G0W0@ωB97X-D3(BJ)//ωB97X-D3(BJ) gives gaseous Si(NMe2)(OMe) (name: (dimethylamido)(methoxo)silicon) an IE of occupied level 7, numbered from the top with degenerate levels merged of 14.8 eV, an IE of occupied level 8, numbered from the top with degenerate levels merged of 15.6 eV, an IE of occupied level 9, numbered from the top with degenerate levels merged of 15.7 eV, an IE of occupied level 10, numbered from the top with degenerate levels merged of 15.7 eV, an IE of occupied level 11, numbered from the top with degenerate levels merged of 16.2 eV and an IE of occupied level 12, numbered from the top with degenerate levels merged of 17.4 eV.
G0W0@ωB97X-D3(BJ)//ωB97X-D3(BJ) gives gaseous Ge(OH)(dmamp) (name: (1-dimethylamino-2-methyl-2-propoxo)(hydroxo)germanium) an IE of occupied level 7, numbered from the top with degenerate levels merged of 12.7 eV, an IE of occupied level 8, numbered from the top with degenerate levels merged of 12.8 eV, an IE of occupied level 9, numbered from the top with degenerate levels merged of 13.6 eV, an IE of occupied level 10, numbered from the top with degenerate levels merged of 13.9 eV, an IE of occupied level 11, numbered from the top with degenerate levels merged of 14.3 eV and an IE of occupied level 12, numbered from the top with degenerate levels merged of 14.5 eV.
G0W0@ωB97X-D3(BJ)//ωB97X-D3(BJ) gives gaseous SiHF2I (name: difluoroiodosilane) an IE of occupied level 7, numbered from the top with degenerate levels merged of 17.5 eV, an IE of occupied level 8, numbered from the top with degenerate levels merged of 18.1 eV and an IE of occupied level 9, numbered from the top with degenerate levels merged of 19.9 eV.
G0W0@ωB97X-D3(BJ)//ωB97X-D3(BJ) predicts that gaseous ZrOBr (name: bromooxozirconium) (remark: not checked against measurements) has an IE of occupied level 7, numbered from the top with degenerate levels merged of 23.1 eV, an IE of occupied level 8, numbered from the top with degenerate levels merged of 26.0 eV, an IE of occupied level 9, numbered from the top with degenerate levels merged of 37.3 eV and an IE of occupied level 10, numbered from the top with degenerate levels merged of 38.0 eV.
G0W0@ωB97X-D3(BJ)//ωB97X-D3(BJ) predicts that gaseous Zr(OMe)3(SMe) (name: (methanethiolato)trimethoxozirconium) (remark: not checked against measurements) has an IE of occupied level 7, numbered from the top with degenerate levels merged of 12.2 eV, an IE of occupied level 8, numbered from the top with degenerate levels merged of 14.7 eV, an IE of occupied level 9, numbered from the top with degenerate levels merged of 15.2 eV, an IE of occupied level 10, numbered from the top with degenerate levels merged of 15.4 eV, an IE of occupied level 11, numbered from the top with degenerate levels merged of 15.5 eV and an IE of occupied level 12, numbered from the top with degenerate levels merged of 19.3 eV.
G0W0@ωB97X-D3(BJ)//ωB97X-D3(BJ) gives gaseous Mo(NH3) (name: amminemolybdenum) (remark: not checked against measurements; a ground state's spin is unsure) an IE of occupied level 7, numbered from the top with degenerate levels merged of 17.7 eV and an IE of occupied level 8, numbered from the top with degenerate levels merged of 28.8 eV.
G0W0@ωB97X-D3(BJ)//ωB97X-D3(BJ) gives gaseous SiMe2(NEt2) (name: (diethylamido)dimethylsilicon) (remark: not checked against measurements) an IE of occupied level 7, numbered from the top with degenerate levels merged of 12.3 eV, an IE of occupied level 8, numbered from the top with degenerate levels merged of 12.8 eV, an IE of occupied level 9, numbered from the top with degenerate levels merged of 13.1 eV, an IE of occupied level 10, numbered from the top with degenerate levels merged of 13.8 eV, an IE of occupied level 11, numbered from the top with degenerate levels merged of 14.1 eV and an IE of occupied level 12, numbered from the top with degenerate levels merged of 14.3 eV.
G0W0@ωB97X-D3(BJ)//ωB97X-D3(BJ) predicts that gaseous Ru(EtCp)(CO) (name: carbonyl(ethylcyclopentadienyl)ruthenium) (remark: not checked against measurements) has an IE of occupied level 7, numbered from the top with degenerate levels merged of 9.5 eV, an IE of occupied level 8, numbered from the top with degenerate levels merged of 10.2 eV, an IE of occupied level 9, numbered from the top with degenerate levels merged of 12.4 eV, an IE of occupied level 10, numbered from the top with degenerate levels merged of 13.3 eV, an IE of occupied level 11, numbered from the top with degenerate levels merged of 13.7 eV and an IE of occupied level 12, numbered from the top with degenerate levels merged of 14.1 eV.
G0W0@ωB97X-D3(BJ)//ωB97X-D3(BJ) predicts that gaseous PbF (name: lead monofluoride) (remark: not checked against measurements) has an IE of occupied level 7, numbered from the top with degenerate levels merged of 16.7 eV and an IE of occupied level 8, numbered from the top with degenerate levels merged of 33.6 eV.
G0W0@ωB97X-D3(BJ)//ωB97X-D3(BJ) predicts that gaseous SiMeCl (name: chloro(methyl)silicon) (remark: not checked against measurements) has an IE of occupied level 7, numbered from the top with degenerate levels merged of 22.9 eV and an IE of occupied level 8, numbered from the top with degenerate levels merged of 25.1 eV.
G0W0@ωB97X-D3(BJ)//ωB97X-D3(BJ) predicts that gaseous Ru(PF3)4 (name: tetrakis(trifluorophosphine)ruthenium) (remark: not checked against measurements) has an IE of occupied level 7, numbered from the top with degenerate levels merged of 13.9 eV, an IE of occupied level 8, numbered from the top with degenerate levels merged of 14.8 eV, an IE of occupied level 9, numbered from the top with degenerate levels merged of 15.7 eV, an IE of occupied level 10, numbered from the top with degenerate levels merged of 16.2 eV, an IE of occupied level 11, numbered from the top with degenerate levels merged of 16.8 eV and an IE of occupied level 12, numbered from the top with degenerate levels merged of 17.3 eV.
G0W0@ωB97X-D3(BJ)//ωB97X-D3(BJ) predicts that gaseous CFBr2I (name: dibromofluoroiodomethane) has an IE of occupied level 7, numbered from the top with degenerate levels merged of 13.5 eV, an IE of occupied level 8, numbered from the top with degenerate levels merged of 13.7 eV, an IE of occupied level 9, numbered from the top with degenerate levels merged of 17.4 eV and an IE of occupied level 10, numbered from the top with degenerate levels merged of 17.7 eV.
G0W0@ωB97X-D3(BJ)//ωB97X-D3(BJ) gives gaseous Pd(O2CH)2 (name: bis(formato)palladium) (remark: not checked against measurements) an IE of occupied level 7, numbered from the top with degenerate levels merged of 12.4 eV, an IE of occupied level 8, numbered from the top with degenerate levels merged of 12.8 eV, an IE of occupied level 9, numbered from the top with degenerate levels merged of 13.2 eV, an IE of occupied level 10, numbered from the top with degenerate levels merged of 13.9 eV, an IE of occupied level 11, numbered from the top with degenerate levels merged of 15.9 eV and an IE of occupied level 12, numbered from the top with degenerate levels merged of 16.2 eV.
G0W0@ωB97X-D3(BJ)//ωB97X-D3(BJ) predicts that gaseous Zr(OMe)4(PH3) (name: tetramethoxo(phosphine)zirconium) (remark: not checked against measurements) has an IE of occupied level 7, numbered from the top with degenerate levels merged of 14.1 eV, an IE of occupied level 8, numbered from the top with degenerate levels merged of 14.8 eV, an IE of occupied level 9, numbered from the top with degenerate levels merged of 14.8 eV, an IE of occupied level 10, numbered from the top with degenerate levels merged of 14.8 eV, an IE of occupied level 11, numbered from the top with degenerate levels merged of 15.1 eV and an IE of occupied level 12, numbered from the top with degenerate levels merged of 15.1 eV.
G0W0@ωB97X-D3(BJ)//ωB97X-D3(BJ) gives gaseous MnF2 (name: manganese difluoride) (remark: not checked against measurements) an IE of occupied level 7, numbered from the top with degenerate levels merged of 15.7 eV, an IE of occupied level 8, numbered from the top with degenerate levels merged of 16.4 eV and an IE of occupied level 9, numbered from the top with degenerate levels merged of 35.2 eV.
G0W0@ωB97X-D3(BJ)//ωB97X-D3(BJ) gives gaseous Co(acac)2 (name: bis(acetylacetonato)cobalt) (remark: not checked against measurements) an IE of occupied level 7, numbered from the top with degenerate levels merged of 10.2 eV, an IE of occupied level 8, numbered from the top with degenerate levels merged of 10.8 eV, an IE of occupied level 9, numbered from the top with degenerate levels merged of 10.9 eV, an IE of occupied level 10, numbered from the top with degenerate levels merged of 10.9 eV, an IE of occupied level 11, numbered from the top with degenerate levels merged of 11.5 eV and an IE of occupied level 12, numbered from the top with degenerate levels merged of 11.8 eV.